Computed values

Task: estimate the PBEsol+DMFT at 600 K with U = 10 eV, J = 1.3 eV and a fixed double counting result for Co2PdS4 (Imma) (u: 10.0, j: 1.3, double counting: fixed, bands: pbesol, kelvin: 600).
Answer: magnetic-ion share of the DMFT DOS at the gap edge where that share is smaller (0 if gapless or if a wide band sets the gap) 0.00 %

Q: What does r2SCAN+DMFT at 600 K with a fixed double counting give for Mn3Al2Si (C2/m) (double counting: fixed, bands: r2scan, kelvin: 600)?
A: The magnetic-ion share of the DMFT DOS at the gap edge where that share is smaller (0 if gapless or if a wide band sets the gap) is 0.00 %.

Task: estimate the PBEsol+DMFT at 600 K with a fixed double counting result for VPd5 (P4/mmm) (double counting: fixed, bands: pbesol, kelvin: 600).
Answer: magnetic-ion share of the DMFT DOS at the gap edge where that share is smaller (0 if gapless or if a wide band sets the gap) 0.00 %

Q: What does PBEsol+DMFT at 600 K with a fixed double counting give for Co₇Cr₃Ga₆ (R3̄m)?
A: The magnetic-ion share of the DMFT DOS at the gap edge where that share is smaller (0 if gapless or if a wide band sets the gap) is 0.00 %.